Compound	System	Method	Remark	Result
CH₃CH₂I* → CH₃CHI* + H* on acac-precovered Ru(0001) (2.5 acac/nm²)	1.59 nm² cell, acac: acetylacetonate	harmonic transition-state theory on rev-vdW-DF2	this method missed its lab check on clean surfaces' barriers; the barrier may be too high, as the path starts above the reactants' lowest state	log10 of the rate constant of the forward reaction in s⁻¹ at 200 °C -7.2; log10 of the rate constant of the forward reaction in s⁻¹ at 300 °C -3.8; log10 of the rate constant of the forward reaction in s⁻¹ at 400 °C -1.4; log10(k_rev/s⁻¹) at 300 °C, per site at unit coverages 4.7; log10 of the reactive sticking coefficient at 300 °C, neglecting site blocking by the layer -6.5
the reaction Ir(EtCp)(CO)2* → Ir(EtCp)(CO)* + CO* on Ir(111) precovered with 5.6 NH per nm²	1.61 nm² cell	harmonic transition-state theory on RPBE//rev-vdW-DF2	the layer rearranges into a higher form than its reference, and a lower one may exist; an adsorbate's ring lies on the surface, and has nearly left its metal; the layer has a lower arrangement that the search missed; the barrier may be too high, as the path starts above the reactants' lowest state; the search may have missed a lower arrangement of the layer; may be too fast, as any rise to the separated fragments isn't counted	log10 of the rate constant of the forward reaction in s⁻¹ at 200 °C 4.6; log10 of the rate constant of the forward reaction in s⁻¹ at 300 °C 6.1; log10 of the rate constant of the forward reaction in s⁻¹ at 400 °C 7.2
the reaction Rh(CH2CHCH2)(CH2CHCH)* → Rh(CH2CHCH2)* + CH2CHCH* on Rh(100)	-	harmonic transition-state theory on rev-vdW-DF2	this method missed its lab check on barriers	log10 of the rate constant of the forward reaction in s⁻¹ at 200 °C 10.2; log10 of the rate constant of the forward reaction in s⁻¹ at 300 °C 10.6; log10 of the rate constant of the forward reaction in s⁻¹ at 400 °C 11.0; log10(k_rev/s⁻¹) at 300 °C, per site at unit coverages 10.8